When Si on Hf's site next to interstitial N in monoclinic HfO2 (space group P21/c) (charge 0, spin 1/2, about C1 symmetry, nucleus: Hf with 7 O at 2.03 to 2.36 Å and 1 N at 2.77 Å, 2.77 Å from the atom with the most spin) is calculated with HSE (remark: this charge is never the stable one; the isotropic part lacks core polarization), the ¹⁷⁷Hf HFC principal value A_ii (lowest in magnitude) is 19.2 MHz, the ¹⁷⁷Hf principal hyperfine coupling constant (middle by magnitude) is 20.0 MHz and the ¹⁷⁷Hf A-tensor eigenvalue of largest magnitude is 27.5 MHz.